With PBEsol, we obtain for InGa3P4 in R3m (+3% biaxial strain in the (0001) plane, other dimensions held) an electron effective mass of 0.08 m0. Calculations on a free-standing 2D crystal of Cd₂ZnCl₆ (biaxially strained in plane by +2.4%) with WC yield an ionisation energy of 8.06 eV.